Simulation summary

DFT (PBEsol) run on LiH [Fm-3m], -3% biaxial strain in the (111) plane finished: E(ε) − E(0) = 5.906 meV atom⁻¹, half-trace of the in-plane stress tensor (compression negative) = -3.631 GPa